Crystal  Symmetry  System  Theory  Remark  Hf 4f core-electron binding energy shift (ΔCEBE) relative to the pristine lattice [eV]
monoclinic HfO2  P21/c  Ta on Hf's site, charge +1, atom: Hf with 7 O at 2.04 to 2.22 Å, 3.9 Å from the defect  PBEsol ΔSCF on r²SCAN geometries  such values missed their lab check, which had only other elements; the frozen core may make Hf's shifts 10 to 20% too large  0.27